Calculated properties

| Formula | System | Method | Remark | Result |
|---|---|---|---|---|
| AsH3 adsorbed on hydroxylated monoclinic ZrO2(-111), with 4.5 bridging OH per nm² | coverage 0.75 per nm², intact | rev-vdW-DF2//r²SCAN+rVV10 | not checked against measurements | adsorption energy (negative if bound) -0.44 eV |
| InGaZnO4 (amorphous) | O atom (bonded to 2 In, 1 Ga and 1 Zn; 2.79 Å from the defect) at an O vacancy holding one H (charge +1; as H on metal; the missing O was bonded to 2 Ga and 1 Zn; nearest metals Ga at 1.8 Å, Zn at 2.0 Å, Ga at 2.8 Å, Zn at 3.2 Å and In at 3.3 Å) | HSE06 on r²SCAN geometries | such values missed their lab check; a learned potential made the glass | quadrupole coupling C_Q of ¹⁷O 2.47 MHz |
| amorphous SiO2 with 4.1 OH per nm² | C atom (in C2F3O2; bonded to 2 O and C) of the adsorbed product of the step OH* + CF3COOH → O2CCF3* + H2O, coverage 0.69 per nm² | r²SCAN ΔSCF on r²SCAN+rVV10 geometries | not checked against measurements; one small patch, and a learned potential made the glass; the surface is metastable, as it has a lower form; the product may have lower forms; less sure, as electrons probably drifted into a level that the hole pulls down | core-level C 1s binding-energy shift (relative to C bonded to 2 O and C in gaseous CF3COOH) -0.56 eV; final-state (screening) part of the C 1s shift (relative to C bonded to 2 O and C in gaseous CF3COOH) -1.17 eV |
| reaction IrCp(CO)* → Ir(CO)* + (Cp)* on Al/Ir-terminated IrAl(110) | - | harmonic transition-state theory on rev-vdW-DF2 | this method missed its lab check on barriers | log10 of the forward rate constant in s⁻¹ (200 °C) 2.7; log10 of the forward rate constant in s⁻¹ (300 °C) 4.5; log10 of the forward rate constant in s⁻¹ (400 °C) 5.7; log10 of the backward rate constant in s⁻¹ (300 °C, per site at unit coverages) 9.0 |
| reaction NH* + O* → OH* + N* on Si-terminated hexagonal MoSi2(10-11) | - | rev-vdW-DF2 | not checked against measurements | reaction energy (each species adsorbed separately) 0.86 eV |
| a-HfO2-coated a-InGaZnO4 | In atom (bonded to 5 O at 2.07 to 2.21 Å; 2.6 Å from the defect's centre; 4.5 Å into the amorphous InGaZnO4 from the interface) at an O vacancy (charge +2; 5.2 Å into the amorphous InGaZnO4 from the interface) in a stack | r²SCAN ΔSCF on HSE06 geometries | atoms' shifts narrowly missed their lab check; one small model of the interface; includes a wider rearrangement of the stack; atoms move off their sites | core-level In 3d binding-energy shift (relative to the same atom without the defect) 0.52 eV |
| amorphous InGaZnO_x (In/Ga/Zn molar ratio 3/1/2) | Zn atom (neighbours O at 1.89, 1.99 and 2.06 Å; nearest metal Zn at 2.82 Å; 2.08 Å from the defect) with the most spin in its sphere at an O vacancy (charge +1; the missing O was bonded to 1 In, 1 Ga and 2 Zn; nearest metals Zn at 2.1 Å, Zn at 2.1 Å, In at 2.5 Å, Ga at 2.9 Å and Ga at 3.2 Å) | HSE06 on r²SCAN geometries | not checked against measurements; a learned potential made the glass; it may ionize in a larger cell; the isotropic part lacks core polarization; this form is never the stable one in HSE06 | isotropic ⁶⁷Zn hyperfine coupling 307 MHz; principal ⁶⁷Zn hyperfine value (smallest in size) 297 MHz; principal ⁶⁷Zn hyperfine value (middle in size) 299 MHz; principal ⁶⁷Zn hyperfine value (largest in size) 323 MHz |
| SiClF3 adsorbed on Si-terminated TaSi2(10-12) | - | rev-vdW-DF2 | - | F-Si bond length within the adsorbate 1.58 Å; Si-Cl bond length within the adsorbate 2.01 Å |